First-principles data

At the r2SCAN+SOC level, a (1 0 0)-oriented RuIr₅ surface (Cmmm) (5.7 Å thick film) shows a WF of 5.31 eV.